Computed values

A zirconium atom occupying an indium lattice site (ZrIn) in InAl3As4 (P-43m) (chemically ordered alloy) was studied in r2SCAN, where its Bader charge of the Zr atom (defect charge +1) equals 1.81 e.